Formula; Space group; System; Method; Remark; Result
IrAl; Pm-3m; free-standing 0.64 nm thick (110) film, 3 atomic layers, with 7.9 H atoms/nm² adsorbed in an ordered layer on the top face; RPBE on rescaled r²SCAN geometries; this method missed its lab check on elements' work functions; (Φ_top + Φ_bottom)/2 5.01 eV
CH3O adsorbed on Cu(111); -; 0.9 nm² surface supercell; rev-vdW-DF2; "the surface itself rearranges; at best metastable in rev-vdW-DF2; a forced packing, past saturation"; "work function at a coverage of 11.1 per nm² 4.50 eV; average Bader charge per adsorbate at a coverage of 11.1 nm⁻² -0.55 e"
initially bare Ni(111), after adsorbing 6.4 Cl per nm²; -; 0.62 nm² cell; RPBE//r²SCAN+rVV10; "its electronic state is in doubt; r2SCAN+rVV10 missed its lab check on level shifts"; "work function 5.02 eV; ΔΦ relative to the unmodified surface 0.10 eV"
MoSi2; I4/mmm; free-standing 1.78 nm thick (101) film, 18 atomic layers, both faces Si-terminated and cut 0.99 Å above the next Mo layer; PBEsol on rescaled r²SCAN geometries; this method missed its lab check on elements' work functions; work function 5.04 eV
pseudomorphic Pd film on Al(111); -; 3 ML coverage; r²SCAN+rVV10; -; "work function 5.24 eV; shortest interfacial bond length to substrate Al 2.51 Å; magnitude of the Hirshfeld spin moment per top-layer atom 0.37 Bohr magnetons; d-band center (ε_d) of the topmost layer relative to E_F -1.72 eV"
an adlayer of C6H6 on Al-terminated γ-TiAl(110); -; 1.37 nm² cell; rev-vdW-DF2; "at best metastable in rev-vdW-DF2; a forced packing, past saturation"; work function at a coverage of 4.4 per nm² 3.90 eV
B adlayer on the Pt(111) surface; -; 1.29 nm² surface supercell; rev-vdW-DF2; -; "work function at a coverage of 0.8 per nm² 5.94 eV; average Bader charge per adsorbate at a coverage of 0.8 nm⁻² 0.59 e; work function at a coverage of 2.3 per nm² 5.92 eV; average Bader charge per adsorbate at a coverage of 2.3 nm⁻² 0.59 e"
RhSi; P213; free-standing 0.44 nm diameter [110] nanowire, 8 atoms per repeat, as Rh4Si4; PBEsol on rescaled r²SCAN geometries; "this method missed its lab check on elements' work functions; partly reconstructed from the ideal cut"; work function 4.27 eV
N adlayer on the Ru(10-15) surface; -; 1.35 nm² surface supercell; rev-vdW-DF2; "the surface itself rearranges; lies above a mixture of thinner and denser layers in rev-vdW-DF2"; "work function at a coverage of 17.7 per nm² 6.17 eV; average Bader charge per adsorbate at a coverage of 17.7 nm⁻² -0.80 e"
Mo; Im-3m, No. 229; freestanding [111]-oriented nanowire, 1.18 nm in diameter,, 19 atoms/cell; RPBE on rescaled r²SCAN geometries; this method missed its lab check on elements' work functions; work function 4.14 eV
layer of adsorbed NH2 on Si-terminated C49 TiSi2(021) (lattice parameters a < c < b); -; 1.36 nm² surface supercell; rev-vdW-DF2; the surface itself rearranges; "work function at a coverage of 11.1 per nm² 2.27 eV; average Bader charge per adsorbate at a coverage of 11.1 nm⁻² -0.78 e; work function at a coverage of 11.8 per nm² 2.47 eV; average Bader charge per adsorbate at a coverage of 11.8 nm⁻² -0.78 e; work function at a coverage of 12.5 per nm² 2.27 eV; average Bader charge per adsorbate at a coverage of 12.5 nm⁻² -0.78 e"
coherently strained Ag film on bare TiC(100); -; 3 ML coverage; r²SCAN+rVV10; -; "work function 4.40 eV; shortest interfacial bond length to substrate C 2.23 Å; first-layer Bader charge per atom -0.01 e; magnitude of the Hirshfeld spin moment per top-layer atom 0.00 Bohr magnetons; d-band center (ε_d) of the topmost layer relative to E_F -4.12 eV"
Si2W; I4/mmm, No. 139; freestanding [001]-oriented nanowire, 0.63 nm in diameter,, 18-atom W6Si12 repeat unit; PBEsol on rescaled r²SCAN geometries; this method missed its lab check on elements' work functions; work function 4.62 eV
Al3Ti; I4/mmm; free-standing 0.65 nm diameter [100] nanowire, D022 structure, 8 atoms per repeat, as Al6Ti2; r²SCAN; "this method missed its lab check on elements' work functions; magnetic here, unlike the bulk, perhaps spuriously"; work function 4.11 eV
AsNb; I41md, No. 109; freestanding (001) thin film (t = 1.77 nm), 12-atomic-layer slab, asymmetric termination, ordered H adsorption on the Nb-terminated top side at a coverage of 8.3 × 10¹⁴ atoms/cm²; r²SCAN; "this method missed its lab check on elements' work functions; magnetic here, unlike the bulk, perhaps spuriously"; (Φ_top + Φ_bottom)/2 5.21 eV
single gold atom on free-standing graphene with a C monovacancy under a 4% biaxial tensile strain; -; relaxed adsorbed position, 71 atoms per periodic cell of the sheet; r²SCAN+rVV10; -; Φ (atom side) 4.35 eV
PF3 adlayer on the Si-terminated Mo5Si3 (110) facet; -; 1.01 nm² surface supercell; rev-vdW-DF2; -; "work function at a coverage of 1.0 per nm² 5.08 eV; average Bader charge per adsorbate at a coverage of 1.0 nm⁻² -0.24 e; work function at a coverage of 2.0 per nm² 5.20 eV; average Bader charge per adsorbate at a coverage of 2.0 nm⁻² -0.23 e; work function at a coverage of 3.0 per nm² 5.26 eV; average Bader charge per adsorbate at a coverage of 3.0 nm⁻² -0.22 e"
single Hf atom on S-deficient freestanding monolayer 1H-TaS2, one S atom removed from the top surface; -; adsorption from the upper side, 47 sheet atoms per supercell; rev-vdW-DF2; -; Φ (atom side) 5.30 eV
F-covered Al(110) at a coverage of 1.1 F atoms/nm², starting from the clean surface; -; surface unit cell of 0.90 nm²; r²SCAN+rVV10; this method missed its lab check on level shifts; "work function 4.68 eV; ΔΦ relative to the unmodified surface 0.50 eV"
pseudomorphic Ta film on Rh(100); -; 3 ML coverage; r²SCAN+rVV10; -; "work function 5.05 eV; shortest interfacial bond length to substrate Rh 2.79 Å; first-layer Bader charge per atom 0.49 e; magnitude of the Hirshfeld spin moment per top-layer atom 0.00 Bohr magnetons; d-band center (ε_d) of the topmost layer relative to E_F 1.14 eV"
CN adlayer on the Si-terminated NbSi2 (10-12) facet; -; 1.53 nm² surface supercell; rev-vdW-DF2; "the surface itself rearranges; may be far too high, as forms that rebuild the surface were set aside"; "work function at a coverage of 12.4 per nm² 7.22 eV; average Bader charge per adsorbate at a coverage of 12.4 nm⁻² -1.69 e"
CHC* adlayer on β-Mo2N(001) (Mo/N termination); -; 1.08 nm² surface supercell; rev-vdW-DF2; -; "work function at a coverage of 9.3 per nm² 4.33 eV; average Bader charge per adsorbate at a coverage of 9.3 nm⁻² -0.90 e"
pseudomorphic W film on Al(110); -; 1-monolayer film; r²SCAN+rVV10; -; "work function 4.65 eV; shortest interfacial bond length to substrate Al 2.56 Å; magnitude of the Hirshfeld spin moment per top-layer atom 0.81 Bohr magnetons; d-band center (ε_d) of the topmost layer relative to E_F -0.04 eV"
AsTa; I41md, No. 109; freestanding [110]-oriented nanowire, 0.43 nm in diameter,, 4-atom Ta2As2 repeat unit; RPBE on rescaled r²SCAN geometries; this method missed its lab check on elements' work functions; work function 4.47 eV
CoSi; P213, No. 198; freestanding (100) thin film (t = 1.75 nm), 32-atomic-layer slab, Co/Si termination on both sides, each cut 0.87 Å above the adjacent Co/Si layer; RPBE on rescaled r²SCAN geometries; this method missed its lab check on elements' work functions; work function 4.43 eV
Al/Rh-terminated RhAl(110) with an adlayer of C atoms; -; 1.01 nm² surface supercell; rev-vdW-DF2; -; "work function at a coverage of 1.0 per nm² 5.03 eV; average Bader charge per adsorbate at a coverage of 1.0 nm⁻² -1.64 e; work function at a coverage of 4.0 per nm² 5.01 eV; average Bader charge per adsorbate at a coverage of 4.0 nm⁻² -1.17 e; work function at a coverage of 5.9 per nm² 5.36 eV; average Bader charge per adsorbate at a coverage of 5.9 nm⁻² -1.14 e"
AlRu; Pm-3m, No. 221; freestanding [100]-oriented nanowire, 0.58 nm in diameter,, 6-atom Al3Ru3 repeat unit; PBEsol on rescaled r²SCAN geometries; this method missed its lab check on elements' work functions; work function 4.23 eV
pseudomorphic Re on monolayer WSe2; -; 2 monolayers; r²SCAN+rVV10; -; "work function 4.59 eV; shortest interfacial bond length to substrate Se 2.60 Å; first-layer Bader charge per atom 0.15 e; magnitude of the Hirshfeld spin moment per top-layer atom 0.00 Bohr magnetons; d-band center (ε_d) of the topmost layer relative to E_F -1.33 eV"
AlF adsorbed on Rh(111); -; 1.01 nm² surface supercell; rev-vdW-DF2; lies above a mixture of thinner and denser layers in rev-vdW-DF2; "work function at a coverage of 4.0 per nm² 4.83 eV; average Bader charge per adsorbate at a coverage of 4.0 nm⁻² 1.19 e; work function at a coverage of 6.0 per nm² 5.59 eV; average Bader charge per adsorbate at a coverage of 6.0 nm⁻² 1.19 e; work function at a coverage of 9.9 per nm² 4.93 eV; average Bader charge per adsorbate at a coverage of 9.9 nm⁻² 1.18 e"
coherently strained Ru film on bare TiN(100); -; 2 ML coverage; r²SCAN+rVV10; -; "work function 4.83 eV; shortest interfacial bond length to substrate N 2.02 Å; first-layer Bader charge per atom -0.08 e; magnitude of the Hirshfeld spin moment per top-layer atom 1.05 Bohr magnetons; d-band center (ε_d) of the topmost layer relative to E_F -1.38 eV"
pseudomorphic Pt on Rh(110); -; 1 monolayer; r²SCAN+rVV10; the slab's magnetism may be an artefact; "work function 5.28 eV; shortest interfacial bond length to substrate Rh 2.66 Å; first-layer Bader charge per atom -0.21 e; magnitude of the Hirshfeld spin moment per top-layer atom 0.07 Bohr magnetons; d-band center (ε_d) of the topmost layer relative to E_F -2.48 eV"
Co; P63/mmc, No. 194; freestanding [10-10]-oriented nanowire, 0.93 nm in diameter,, 28 atoms/cell; r²SCAN on rescaled PBEsol geometries; this method missed its lab check on elements' work functions; work function 4.35 eV